Calculated properties

* N(CH<sub>3</sub>)<sub>3</sub>* dissociation to CH<sub>3</sub>N(CH<sub>2</sub>)CH<sub>3</sub>* + H* at the (111) surface of rhodium: harmonic transition-state theory on r2SCAN+rVV10//rev-vdW-DF2 (remark: the same calculation in rev-vdW-DF2 missed its lab check on barriers; the slab's lower magnetic state isn't used) log10 of the forward rate constant in s⁻¹ (200 °C) 6.9, log10 of the forward rate constant in s⁻¹ (300 °C) 8.0, log10 of the forward rate constant in s⁻¹ (400 °C) 8.7, log10 of the backward rate constant in s⁻¹ (300 °C, per site at unit coverages) 5.2, log10 of the reaction probability per collision from the gas (300 °C) 0.0
* CHNC(CH3)NC + O → CNC(CH3)NC + OH reaction with all species adsorbed on Ru(10-15): harmonic transition-state theory on rev-vdW-DF2 (remark: this method missed its lab check on barriers) log10 of the forward rate constant in s⁻¹ (200 °C, per site at unit coverages) -1.6, log10 of the forward rate constant in s⁻¹ (300 °C, per site at unit coverages) 1.2, log10 of the forward rate constant in s⁻¹ (400 °C, per site at unit coverages) 3.1, log10 of the backward rate constant in s⁻¹ (300 °C, per site at unit coverages) -0.5